At the DFT-r2SCAN level, orthorhombic Sn<sub>2</sub>IrLa<sub>3</sub> in #62 shows a formation enthalpy of -0.91 eV per atom.